HSE06 (relaxed in HSE06) predicts that N on O's site in amorphous Ga-Zn oxide (Ga:Zn = 1:1) (at an O site originally bonded to Ga at 1.85 Å, Ga at 1.89 Å, Zn at 1.97 Å) (remark: a learned potential made the glass; not checked against measurements, and a related check on crystals missed; one site in one model; includes a lasting rearrangement of the glass) has a reaction energy for filling the oxygen vacancy with ½N2 (charge state 0 → -1, Fermi level at the CBM, negative if favorable) of -0.95 eV and a reaction energy for filling the oxygen vacancy with ½N2 (charge state +2 → -1, Fermi level at the CBM, negative if favorable) of -1.38 eV.
r2SCAN gives the F dopant at the O site of amorphous In-Zn-O with cation ratio In:Zn = 2:1 (at an O site originally bonded to Zn at 1.89 Å, Zn at 1.98 Å, In at 2.15 Å, In at 2.18 Å) (remark: a learned potential made the glass; not checked against measurements; one site in one model; includes a lasting rearrangement of the glass) a reaction energy for filling the oxygen vacancy with ½F2 (charge state +2 → +1, Fermi level at the CBM, negative if favorable) of -3.67 eV.
HISS predicts that the Cl dopant at the O site of amorphous Ga-Zn-O with cation ratio Ga:Zn = 2:1 (mean over sites) (remark: a learned potential made the glass; not checked against measurements) has a reaction energy for filling the oxygen vacancy with ½Cl2 (charge state 0 → +1, Fermi level at the CBM, negative if favorable) of -1.36 eV and a reaction energy for filling the oxygen vacancy with ½Cl2 (charge state +2 → +1, Fermi level at the CBM, negative if favorable) of -3.01 eV.
r2SCAN gives Cl occupying the oxygen site in amorphous 5:1:3 In-Ga-Zn oxide (at an O site originally bonded to Zn at 1.99 Å, In at 2.05 Å, In at 2.09 Å) (remark: a learned potential made the glass; not checked against measurements; one site in one model; includes a lasting rearrangement of the glass) a reaction energy for filling the oxygen vacancy with ½Cl2 (charge state 0 → +1, Fermi level at the CBM, negative if favorable) of -2.52 eV and a reaction energy for filling the oxygen vacancy with ½Cl2 (charge state +2 → +1, Fermi level at the CBM, negative if favorable) of -2.07 eV.
HSE06 gives F occupying the oxygen site in amorphous 4:1:1 In-Ga-Zn oxide (at an O site originally bonded to In at 2.05 Å, In at 2.18 Å, In at 2.26 Å, In at 2.46 Å) (remark: a learned potential made the glass; not checked against measurements; one site in one model) a reaction energy for filling the oxygen vacancy with ½F2 (charge state +2 → +1, Fermi level at the CBM, negative if favorable) of -3.53 eV.
HISS predicts that the N dopant at the O site of amorphous In-Zn-O with cation ratio In:Zn = 5:1 (at an O site originally bonded to In at 2.04 Å, In at 2.07 Å, In at 2.11 Å) (remark: a learned potential made the glass; not checked against measurements, and a related check on crystals missed; one site in one model; includes a lasting rearrangement of the glass) has a reaction energy for filling the oxygen vacancy with ½N2 (charge state 0 → -1, Fermi level at the CBM, negative if favorable) of 1.33 eV and a reaction energy for filling the oxygen vacancy with ½N2 (charge state +2 → -1, Fermi level at the CBM, negative if favorable) of 0.88 eV.
HSE06 predicts that the Cl dopant at the O site of amorphous In-Ga-O with cation ratio In:Ga = 3:1 (mean over sites) (remark: a learned potential made the glass; not checked against measurements) has a reaction energy for filling the oxygen vacancy with ½Cl2 (charge state +2 → +1, Fermi level at the CBM, negative if favorable) of -1.03 eV.